Calculated properties

When interstitial Ir in a-SiOₓ with stoichiometry parameter x = 1.5 (q = +1 e, averaged over the simulation cells) is calculated with PBEsol on r2SCAN geometries (remark: not checked against measurements; the glass is a bond-switching model; a lower path may be missing), the migration barrier over 10 Å from the lowest-energy site is 4.66 eV. We ran r2SCAN on HSE06 geometries on the Mn-N pair (Mn_Ga–Nᵢ) in GaN (charge 0, spin 5/2, about C1 symmetry, nucleus: N with 1 N at 1.30 Å, 1 Ga at 1.85 Å and 1 Mn at 1.89 Å, part of the defect, 1.89 Å from the atom with the most spin) (remark: a state with opposed spins is lower; not HSE06's ground state) and found that its ¹⁴N NQCC is -1.71 MHz and its site spin magnetisation (Voronoi-cell integration) is 0.530 electrons.